DFT results

Formula	Case	Method	Remark	Result
amorphous SiO2 surface with a Si-CH3 density of 4.1 nm⁻²	reaction Mo(CO)6 → MoC6O6(CH3)* (in which the surface's Si-C bond parts, with what it took from the surface in brackets), A = 1.45 nm² per cell	r2SCAN+rVV10	may include the release of crowding strain; one patch of a glass that a learned potential made; the slab may have a lower form	length of the new O-Si bond in the product 1.66 Å; length of the new C-C bond in the product 1.49 Å
H-passivated Si(100)-2×1 with each dimer atom bonded to one H	reaction MoO2Br2 → MoOBr2(H)* + O* (in which its Mo-O bond parts, with what it took from the surface in brackets), A = 1.18 nm² per cell	r2SCAN+rVV10	-	length of the new O-Si bond in the product (shorter of two) 1.64 Å; length of the new O-Si bond in the product (longer of two) 1.65 Å